Simulation summary

[PBEsol+D3(BJ)] CaCdCl4 in C2/m: electron effective mass = 0.47 electron masses
[PBE] monoclinic YScAlN3 in C2/m, #12: electron effective mass = 0.29 electron masses
[r2SCAN] orthorhombic ScBiO2Se in Cmcm, #63: electron effective mass = 0.57 electron masses
[r2SCAN+rVV10] tetragonal cadmium chloride in P-4m2, #115: electron effective mass = 0.35 electron masses
[GLLB-SC] rhombohedral ZnSiCS in R3m, #160: electron effective mass = 0.34 electron masses
[PBE] Pb3S2Se in P-3m1 (remark: doubtful: the gap is so narrow that the bands may be inverted): electron effective mass = 0.12 electron masses
[PBE] monoclinic Y3In2Al3N8 in Cm, #8: electron effective mass = 0.48 electron masses
[mBJ] K4AgAuAs2 in C2/m: electron effective mass = 0.45 electron masses
[PBE] anti-K2NiF4-type Sr4Sb2O: electron effective mass = 0.21 electron masses
[PBE+D3(BJ)] monoclinic W3MoS2O6 in Cm, #8: electron effective mass = 0.75 electron masses
[PBEsol] cubic ordered Al0.75Ga0.25As in P-43m, #215: electron effective mass = 0.14 electron masses
[PBEsol] monoclinic Al10As2Sb3P5 in Pm, #6: electron effective mass = 0.28 electron masses
[SCAN] TiGe2O6 in C2: electron effective mass = 1.32 electron masses
[PBE] trigonal Cu6BrCl5 in P31m, #157: electron effective mass = 0.21 electron masses
[GLLB-SC] monoclinic BiSb3Se2Te4 in Cm, #8, sheet, 1L: electron effective mass = 0.12 electron masses
[r2SCAN+D3(BJ)] orthorhombic GaTeCl in Pnnm, #58: electron effective mass = 0.48 electron masses
[PBEsol] AlInGa4P4As2 in Cm: electron effective mass = 0.09 electron masses
[optB88-vdW] SnBiSbTe4 in R3m (remark: doubtful: the gap is so narrow that the bands may be inverted): electron effective mass = 0.11 electron masses
[TPSS] orthorhombic HfZrTi6O16 in Pmmm, #47 (remark: doubtful): electron effective mass = 1.04 electron masses
[PBE+D3(BJ)] monoclinic WMo2S4Se2 in Cm, #8, sheet, 2-layer (remark: doubtful): electron effective mass = 0.73 electron masses
[PBEsol] monoclinic Ba4Ge2Se4TeS3 in Pm, #6 (remark: doubtful): electron effective mass = 0.39 electron masses
[optB88-vdW] monoclinic Hf2ZrS2Se4 in Cm, #8, sheet, 2-layer (remark: doubtful): electron effective mass = 0.41 electron masses
[SCAN] monoclinic Nb2Se3SBr4 in Cm, #8 (remark: doubtful): electron effective mass = 1.41 electron masses
[GFN1-xTB (tight binding)] monoclinic SnGeSi10 in Cm, #8: electron effective mass = 0.34 electron masses
[RPBE] rhombohedral GeBi2Te4 in R3m, #160: electron effective mass = 0.12 electron masses
[PBE] Sc2GaAlS6 in R3: electron effective mass = 0.71 electron masses
[PBE] ordered GaSe0.5S0.5, sheet: electron effective mass = 0.19 electron masses
[r2SCAN] monoclinic ordered In0.25Al0.75As in Cc, #9 (remark: doubtful): electron effective mass = 0.32 electron masses
[PBE+D3(BJ)] Cd3Ga2GeO8 in Cm: electron effective mass = 0.13 electron masses
[rev-vdW-DF2] hexagonal Sb2Ge3O9 in P63/m, #176, sheet, 2-layer: electron effective mass = 1.78 electron masses
[PBE] tetragonal Al4AsP3O16 in I-4, #82: electron effective mass = 0.78 electron masses
[PBE] monoclinic InGa2Al2As2P3 in Cm, #8: electron effective mass = 0.09 electron masses